Calculated properties

optB88-vdW//rev-vdW-DF2 gives the reaction SiH(CH3)3* → SiH(CH3)2* + CH3* on Ir(111) precovered with 2.5 Me-amd per nm² (1.61 nm² cell, Me-amd: N,N'-dimethylacetamidinate) (remark: the same calculation in rev-vdW-DF2 missed its lab check on clean surfaces' barriers) an activation barrier from the adsorbed reactant of 2.03 eV and an energy of the transition state relative to the gas-phase reactant of 1.24 eV.